crystal & space group & case & method & static dielectric constant \\
\hline
Na3TeF & Pm-3m & +2.4% uniaxial strain along [111] & DFT (r2SCAN) & 9.8 \\